First-principles data

GdTe2 (P4/nmm, No. 129), +1% uniaxial deformation along [001] by mBEEF → spin polarisation near the Fermi level -10.74 %, largest spin moment on one atom 6.844 μB
C2H6Zn (P21/c) by TASK (remark: doubtful) → hole mass (harmonic mean over directions) 2.987 m_e
GaNi2Co (P4/mmm, No. 123) by MS-B86bl → net moment 0.54 μB per atom
AsTe (Fm-3m, No. 225), under +1.2% shear between [001] and [110] by SCAN → density of states within about 0.2 eV of the Fermi level 0.482 states/eV per atom, mean Fermi velocity 16.27 10⁵ m/s